Li3Ni3CoO8 (R-3m); r2SCAN meta-GGA; maximum magnetic moment on an individual atom: 0.67 Bohr magnetons; μ0M: 0.18 T; abs(P(EF)): 100 %; energy advantage of parallel spin alignment over the best alternative arrangement: 12 meV per magnetic atom
calcium manganese arsenide Ca₂MnAs₂ (Ibam); r2SCAN meta-GGA; mean atomic volume: 24 A^3/atom
BIBO (BiB₃O₆); HSE06 hybrid DFT; theoretical smallest direct band-gap energy Eg,dir: 5.75 eV
europium manganese oxide EuMnO₂ (P4/mmm); r2SCAN meta-GGA; total DOS at the Fermi energy: 1.04 per eV per atom
N₂S₆O₄ (P1); r2SCAN+D4; ΔHf: -0.2 eV atom⁻¹
CaYRu4 (P63mc); DFT (PBE); mean atomic volume: 18 A^3/atom
SrCu₂SiTe₄ (I4̄2m); HSEsol; ΔHf: -0.6 eV atom⁻¹
europium lutetium copper selenide EuLuCuSe₃ (Cmcm); r2SCAN+rVV10 (remark: the magnetic order is undecided); maximum magnetic moment on an individual atom: 6.87 Bohr magnetons; μ0M: 0.60 T; energy advantage of parallel spin alignment over the best alternative arrangement: 1 meV per magnetic atom
half-Heusler LiMgP (F4̄3m); DFT (PBEsol); full-QHA αV/3 at room temperature (PBEsol): 15.7 ×10⁻⁶ K⁻¹; proportion of the expansion from γ > 0 modes offset by γ < 0 modes at room temperature in PBEsol: 0.0 %
KBaSb (P63/mmc); PBEsol's harmonic phonons, and in part a learned potential's expansion of a structure that it relaxed and DFT didn't; bandgap shift ΔEg due to zero-point motion: -15 meV; band gap shift ΔEg at room temperature with respect to the static-lattice value: 33 meV; Eg temp. coefficient (near 300 K): 0.165 meV/K
rubidium potassium selenide RbKSe (Pnma); HSE06 hybrid DFT; theoretical smallest direct band-gap energy Eg,dir: 3.00 eV
lithium technetium oxide Li₃TcO₅ (Cc); r2SCAN meta-GGA; ΔHf: -1.9 eV atom⁻¹
ZrTe₂Cl₅ (P1̄); r2SCAN+rVV10; net magnetic moment μ: 0.0 μB/atom
Pt₃Zn₃Sn₄ intermetallic (Im3̄m); r2SCAN meta-GGA; net magnetic moment μ: 0.0 μB/atom
thulium palladium germanide TmPdGe (Pnma); DFT (PBE); mean atomic volume: 19 A^3/atom
rubidium silver nickel selenide RbAgNi₄Se₄ (P4/mmm); r2SCAN+rVV10; ρ: 6.55 g/cm3; formation energy ΔEcp relative to the most competing phases: 141 meV/atom; cohesion energy: 3.78 eV atom⁻¹; total DOS at the Fermi energy: 0.54 per eV per atom
AsN₄S₄F₅ (P2₁/m); r2SCAN+D4; mean atomic volume: 16 A^3/atom
ZrMoBe4 (F-43m); r2SCAN meta-GGA; shear elastic modulus: 99 GPa; Young's modulus: 244 GPa
lithium thallium lanthanum oxide Li₂TlLaO₄ (I4̄2m); r2SCAN meta-GGA; ρ: 6.72 g/cm3
SrNi3 (R-3m); r2SCAN meta-GGA; net magnetic moment μ: 0.3 μB/atom
cesium cadmium telluride Cs₂Cd₇Te₈ (C222); r2SCAN+rVV10; mean atomic volume: 35 A^3/atom
uranium hafnium tantalum carbide UHfTa₂C₄ (R3̄m); r2SCAN meta-GGA; ΔHf: -0.8 eV atom⁻¹
POI₂Br (C2/m); rev-vdW-DF2; ΔHf: -0.6 eV atom⁻¹
beryllium scandium fluoride Be₂ScF₇ (C2); r2SCAN meta-GGA; ρ: 2.62 g/cm3; formation energy ΔEcp relative to the most competing phases: 16 meV/atom; cohesion energy: 5.57 eV atom⁻¹